Calculated properties

Formula	Case	Method	Remark	min. C-H bond distance [Å]	Longest C-H bond distance [Å]	d(C–N) [Å]	z − z(top heavy atom of the adsorbate-free surface) [Å]
hydroxylated m-HfO2(-111) slab with 2.3 singly coordinated and 2.3 bridge-bonded OH groups per nm² of surface	C atom (in C4H12N2Sn; bonded to 3 H and N; one of 4 alike) of the adsorbed product of the step O-H* + O-Sn(NMe2)3* → (O)2Sn(NMe2)2* + HNMe2 (earlier: Sn(NMe2)4 binds at O-H and loses NMe2 as HNMe2), coverage 0.76 per nm²	r²SCAN+rVV10	the product may have lower forms	1.09	1.10	1.48	1.4